Compound	Symmetry	System	Theory	Remark	Result
In3AlAs4	P-43m	interstitial W, an ordered alloy	r²SCAN+rVV10 with HSE06 band edges	a lower state may be missing; spin-orbit coupling matters here, and is left out; less sure for a partly filled d or f shell; a charge may not be stable; an unsure finite-size correction	transition level above valence band (+4/+3) 0.01 eV; transition level below conduction band (+4/+3) 1.03 eV
B-Ta2O5	C2/c	Er on Ta's site	HSE06 hybrid DFT	the host's gap is unsure; 4f levels left out	transition level above valence band (0/-2) 1.16 eV; transition level below conduction band (0/-2) 3.60 eV
HfZrO4	Pc	N on O's site next to Si on Hf's site, an ordered alloy, in its lowest form at each charge	DD-r²SCAN	its two charges lie on unlike sites or axes; not checked against measurements	transition level above valence band (+2/-1) 2.57 eV; pressure coefficient of the transition level's height above the valence band (+2/-1) 12 meV/GPa; pressure coefficient of the transition level's depth below the conduction band (+2/-1) 1 meV/GPa
substitutional Cl on the P site in freestanding single-layer black phosphorus	-	-	HSE06 hybrid DFT	such values missed their lab check	transition level above valence band (0/-1) 1.82 eV; transition level below conduction band (0/-1) -0.23 eV; transition level relative to the vacuum level (0/-1) -3.64 eV
a vacancy of W beside an adatom of H in free-standing monolayer 2H-WSe2	-	-	HSE06 hybrid DFT	a charge is only barely stable; such values missed their lab check	transition level above valence band (-1/-2) 2.05 eV; transition level below conduction band (-1/-2) 0.03 eV; transition level relative to the vacuum level (-1/-2) -3.42 eV
beta-Ga2O3	C2/m	C on O's site next to F on O's site, in its lowest form at each charge	r2SCAN meta-GGA	its two charges lie on unlike sites or axes; not checked against measurements	transition level above valence band (+1/-1) 2.24 eV; pressure coefficient of the transition level's height above the valence band (+1/-1) 15 meV/GPa; pressure coefficient of the transition level's depth below the conduction band (+1/-1) 30 meV/GPa
inverse spinel O₄SnZn₂	P4₁22	substitutional Pb impurity at the Zn site, on the 4c site with 4 O neighbours at a mean 1.99 Å	r²SCAN with HSE06 band edges	spin-orbit coupling matters here, and is left out; the host's gap may be too narrow	transition level above valence band (+2/+1) 1.50 eV; transition level below conduction band (+2/+1) 1.77 eV; transition level above valence band (+1/0) 1.94 eV; transition level below conduction band (+1/0) 1.33 eV
S-on-W substitutional defect in unsupported monolayer 2H-WS₂ subjected to 2% equibiaxial compression	-	-	rev-vdW-DF2	an unsure charge correction; such values missed their lab check	transition level above valence band (-1/-2) 2.41 eV; transition level below conduction band (-1/-2) -0.54 eV; transition level relative to the vacuum level (-1/-2) -3.43 eV
quartz (O₂Si)	P3₂21	substitutional C impurity at the O site, in its lowest form at each charge	HSE06 hybrid DFT	not checked against measurements	transition level above valence band (-1/-2) 5.67 eV
Cr interstitial inside the layer of free-standing monolayer 2H-MoSe₂	-	-	rev-vdW-DF2	the same atoms are lower as another defect; such values missed their lab check	transition level above valence band (0/-1) 1.44 eV; transition level below conduction band (0/-1) 0.05 eV; transition level relative to the vacuum level (0/-1) -4.09 eV
O_i in amorphous InGaZnO₄ with a low mass density of 4.75 g/cm³	-	at a site where it rests at charge 0 as a peroxide ion, with O bonded to Ga at 1.90 Å, Ga at 1.95 Å, and O bonded to Zn at 2.07 Å, In at 2.33 Å	r2SCAN meta-GGA	a learned potential made the glass; not checked against measurements, and a related check on crystals missed; one site in one model	transition level above valence band (0/-2) 0.73 eV
In on B's site in free-standing monolayer h-BN	-	-	rev-vdW-DF2	the electrons may not be bound; such values missed their lab check	transition level above valence band (-1/-2) 5.15 eV; transition level relative to the vacuum level (-1/-2) -0.82 eV